{"formula": "Ga3B3As4Sb2", "sg": "P3m1", "case": "-3.6% biaxial strain in the (0001) plane", "xc": "r2SCAN", "energy relative to the unstrained cell [meV/atom]": 29.37, "mean in-plane stress, positive in tension [GPa]": -6.252}
{"formula": "Zn3P2O8", "sg": "P-1, No. 2", "case": "under uniaxial strain of -1.5% in the [010] direction", "xc": "MACE-MPA-0 (machine-learned potential)", "energy relative to the unstrained cell [meV/atom]": 0.623, "uniaxial stress, positive in tension [GPa]": -1.107}
{"formula": "PtY2", "sg": "Pnma, No. 62", "case": "+1% biaxial strain parallel to (100)", "xc": "PET-MAD-S 1.6 (machine-learned potential)", "energy relative to the unstrained cell [meV/atom]": 1.684, "mean in-plane stress, positive in tension [GPa]": 1.077}
{"formula": "TiBr2Cl", "sg": "Amm2, No. 38", "case": "-1% biaxial strain parallel to (100)", "xc": "rev-vdW-DF2", "energy relative to the unstrained cell [meV/atom]": 0.560, "mean in-plane stress, positive in tension [GPa]": -0.292}